TaNbCN in C2 / SevenNet-l3i5 (machine-learned potential) / formation energy -0.8 eV atom⁻¹
MgIr2Sn2 in Pmmn / rev-vdW-DF2 / DOS near EF (about ±0.2 eV) 0.418 states/eV per atom